First-principles data

Crystal  Symmetry  Theory  Remark  Formation energy from the elements [eV atom⁻¹]  lab value
La3Pt2CuIn3  P-62m  SevenNet-l3i5 (machine-learned potential)  -  -0.83  -
P$_{2}$S$_{3}$ (diphosphorus trisulfide)  P2$_{1}$/c, #14  rev-vdW-DF2  -  -0.25  P2S3 (phase not stated): formation enthalpy -19.2 kcal/mol (relative to white phosphorus)
Cs$_{3}$F$_{6}$Rh  R-3, #148  hybrid DFT (HSE06)  -  -2.54  -
Ag$_{6}$SbTa  P4/mmm, #123  DFT (PBEsol)  -  0.27  -
MoSe$_{6}$TiW  P3m1, #156  DFT (r2SCAN)  doubtful: it includes the strain energy of another functional's geometry  -0.82  -
Mo$_{5}$Ru  P4/mmm, #123  SevenNet-0 (machine-learned potential)  -  -0.04  -
AlGaNP  Pmn2$_{1}$, #31  DFT (LDA)  doubtful: it includes the strain energy of another functional's geometry  -0.55  -
S$_{6}$SnTiV  R3, #146  DFT (PBEsol)  doubtful: it includes the strain energy of another functional's geometry  -0.81  -
BC$_{3}$W$_{3}$  Imm2, #44  hybrid DFT (HSE06)  -  0.85  -
Sn4Ge2S3Te3  P3m1  PET-OMat-S (machine-learned potential)  -  -0.26  -
Cd$_{2}$Te$_{7}$Zn$_{5}$  R3m, #160  OFR2  doubtful: it includes the strain energy of another functional's geometry  -0.47  -
CoNiSn  P-62m, #189  MACE-MPA-0 (machine-learned potential)  -  0.10  -